formula  system  method  remark  core-level Y 3d5/2 binding-energy shift (relative to the substrate's own line) [eV]
hydroxylated (111)-oriented slab of bixbyite Y₂O₃ with 3.1 bridged OH groups per nm²  surface Y atom (bonded to 5 O, and to Cl of the adsorbate; 1.2 Å below the adsorbate-free surface's top heavy atom) beside reacted MoO2Cl2 (split into ClMoO2 (on O and Y) and Cl (on Y)), areal coverage of 0.52 per square nanometer  PBEsol ΔSCF on r2SCAN+rVV10 geometries  its lab check passed, but had no case like this; other products may be lower; less sure for a transition metal in a compound  0.10